DFT results

r²SCAN run on TiNbCu2 [P-6m2, #187] finished: near-Fermi-level density of states (DOS, window half-width ≈ 0.2 eV) = 0.982 states/eV per atom, intraband plasma frequency ω_p (isotropic average) = 4.478 eV, Drude ħω_p (ab-plane component) = 4.621 eV, Drude plasma energy ħω_p along the c axis = 4.178 eV, orientation-averaged ρλ product = 9.687 10⁻¹⁶ Ω m², basal-plane ρλ = 8.725 10⁻¹⁶ Ω m²
PET-OMAD-S (machine-learned potential) run on ScIn2AlN4 [Cmmm, #65] finished: V/N = 11.2 Å³ per atom